crystal, symmetry, case, theory, remark, result
SnSi6C7, R3m, -0.75% uniaxial strain along [0001], PBEsol+D3, -, mh* (harmonic average over directions) 0.594 m₀
Cu3TaAs2I2, Cmm2, -0.75% biaxial strain in the (010) plane, PBE, -, mh* (harmonic average over directions) 0.421 m₀
trigonal Sr₂CaO₃, P3̄m1, -, revPBE+D3, -, mh* (harmonic average over directions) 0.856 m₀; Voigt–Reuss–Hill shear modulus 62.74 GPa; Hill-averaged Young's modulus 153.1 GPa; C11 169.9 GPa; C12 50.07 GPa
monoclinic GeSi₂O₆, C2, -4.5% equibiaxial strain in (001), GLLB-SC, -, mh* (harmonic average over directions) 2.431 m₀
hexagonal HgZnS₂, P6₃mc, -, PBEsol, -, mh* (harmonic average over directions) 0.165 m₀; Voigt–Reuss–Hill shear modulus 22.30 GPa; Hill-averaged Young's modulus 60.18 GPa; C11 91.54 GPa; C12 50.83 GPa
rhombohedral SnSi₅C₆, R3, -, PBE, -, mh* (harmonic average over directions) 0.641 m₀
orthorhombic BaSrHfTiO₆, Pmmm, -, PBE, -, mh* (harmonic average over directions) 1.269 m₀
rhombohedral MgZnHf₂O₆, R3, -, r2SCAN, doubtful, mh* (harmonic average over directions) 2.233 m₀
trigonal Al₂ScN₃, P3m1, "+4.5% strain along [11̄00], no Poisson relaxation", vdW-DF2, -, mh* (harmonic average over directions) 2.849 m₀
K6ZnS4, P63mc, "+1.5% uniaxial strain along [11-20], other dimensions held", LDA, doubtful, mh* (harmonic average over directions) 1.226 m₀
hexagonal SrIn₂P₂, P6₃/mmc, "+3% strain along [0001], no Poisson relaxation", PBEsol, -, "mh* (harmonic average over directions) 0.080 m₀; strain energy per atom 7.257 meV per atom; σ (uniaxial, tension positive) 3.004 GPa"
trigonal MoSeS (molybdenum sulfoselenide), P3̄m1, -, rev-vdW-DF2, -, mh* (harmonic average over directions) 0.842 m₀
HfSi2O6, C2, +1.6% biaxial strain in the (001) plane, PBE, -, mh* (harmonic average over directions) 2.677 m₀; strain energy per atom 1.416 meV per atom; ⟨σ∥⟩ (tension positive) 1.125 GPa
HfZrO4, Pc, -, mBJ, -, mh* (harmonic average over directions) 2.078 m₀
monoclinic Sc₃GaAlN₅, Cm, keeping the In₃GaAlN₅ lattice, PBEsol, doubtful, mh* (harmonic average over directions) 0.720 m₀
Ga4PAs3, Pmm2, -, PBEsol, -, mh* (harmonic average over directions) 0.120 m₀
orthorhombic Al₅P₄As, Imm2, "-3% strain along [100], no Poisson relaxation", WC, -, "mh* (harmonic average over directions) 0.419 m₀; strain energy per atom 9.277 meV per atom; σ (uniaxial, tension positive) -4.789 GPa"
trigonal Ge₂SbBiTe₅, P3m1, -, rev-vdW-DF2, -, mh* (harmonic average over directions) 0.064 m₀
AsGa2BN4, Pm, on the lattice of InGa2BN4, PBE, -, mh* (harmonic average over directions) 0.900 m₀
rhombohedral SrAl₂TiO₆, R32, P = 3 GPa, GLLB-SC, -, mh* (harmonic average over directions) 1.425 m₀
tetragonal AuI (aurous iodide), P4₂/ncm, -, PBE+D3, -, mh* (harmonic average over directions) 0.530 m₀
Ba3Si6N2O12, P-3, +2% uniaxial strain along [1-100], PBEsol, doubtful, mh* (harmonic average over directions) 1.841 m₀
CdHgBe3Se5, Imm2, -, PBE, -, mh* (harmonic average over directions) 0.292 m₀
WSSe, -, "free-standing 2D crystal, +2% uniaxial strain along the shortest lattice vector", GLLB-SC, doubtful, mh* (harmonic average over directions) 0.393 m₀